{"compound": "bare RuAl(110) surface", "system": "C atom (in C2CoNO3; bonded to O and Co, and to 2 Ru and Al of the surface) of reacted Co(CO)3(NO) (split into C2CoNO3 (on Al and Ru) and CO (on Ru)), coverage 1.00 per nm²", "method": "r²SCAN+rVV10", "remark": "other products may be lower", "r(C-O) [Å]": 1.22, "r(C-Co) [Å]": 1.92, "shortest C(adsorbate)–Ru(surface) bond length [Å]": 1.97, "longest C–Ru(surf) bond length [Å]": 2.44, "C–Al(surf) bond length [Å]": 2.35, "height above the topmost non-hydrogen atom of the adsorbate-free surface [Å]": 1.6}
{"compound": "bare Mo(110)", "system": "C atom (in C4O4W; bonded to O and W) of the adsorbed product of the step W(CO)5* → W(CO)4* + CO* (earlier: W(CO)6 dissociates at its bond to CO), coverage 0.89 per nm²", "method": "r²SCAN+rVV10", "remark": "the product may have lower forms", "r(C-O) [Å]": 1.14, "r(C-W) [Å]": 2.05, "height above the topmost non-hydrogen atom of the adsorbate-free surface [Å]": 3.9}
{"compound": "alpha-quartz silicon dioxide", "space_group": "P3221, #154", "system": "Na interstitial defect adjacent to C at the Si position, charge 0, C1 symmetry", "method": "HSE06 at r²SCAN's lattice", "shortest C–O bond length at the defect [Å]": 1.320}
{"compound": "monoclinic hafnia", "space_group": "P21/c, #14", "system": "Sr at the Hf position adjacent to C at the O position, charge -2, at a 3-fold site of O, C1 symmetry", "method": "DFT (r2SCAN)", "carbon–oxygen bond distance in the defect center [Å]": 1.618, "net spin magnetic moment [Bohr magnetons]": 0}
{"compound": "clean (110) surface of tungsten", "system": "C atom (in C5O5W; bonded to O and W; one of 3 alike) of reacted W(CO)6 (split into C5O5W (on W) and CO (on W)), coverage 0.88 per nm²", "method": "r²SCAN+rVV10", "remark": "other products may be lower", "r(C-O) [Å]": 1.14, "r(C-W) [Å]": 2.02, "height above the topmost non-hydrogen atom of the adsorbate-free surface [Å]": 3.7}
{"compound": "clean (0001) surface of ruthenium", "system": "C atom (in C5O5W; bonded to O and W, and to 3 Ru of the surface) of reacted W(CO)6 (split into C5O5W (on Ru) and CO (on Ru)), coverage 0.99 per nm²", "method": "r²SCAN+rVV10", "remark": "other products may be lower", "r(C-O) [Å]": 1.25, "r(C-W) [Å]": 2.28, "shortest C(adsorbate)–Ru(surface) bond length [Å]": 2.08, "longest C–Ru(surf) bond length [Å]": 2.29, "height above the topmost non-hydrogen atom of the adsorbate-free surface [Å]": 1.6}
{"compound": "β-Ga2O3", "space_group": "C2/m", "system": "C on O's site next to a vacancy of O, charge +2, at a 3-fold site of O and a 4-fold site of O, C1 symmetry", "method": "DFT (r2SCAN)", "remark": "the structure may be metastable in r2SCAN", "carbon–oxygen bond distance in the defect center [Å]": 1.575, "net spin magnetic moment [Bohr magnetons]": 0}
{"compound": "Ir(111), with a quarter layer of O in fcc hollows (2×2)", "system": "C atom (in CO; bonded to O, and to Ir of the surface) of reacted CoCp(CO)2 (split into C6H5CoO (on Ir) and CO (on Ir)), coverage 0.98 per nm²", "method": "r²SCAN+rVV10", "remark": "other products may be lower", "r(C-O) [Å]": 1.15, "C–Ir(surf) bond length [Å]": 1.83, "height above the topmost non-hydrogen atom of the adsorbate-free surface [Å]": 0.8}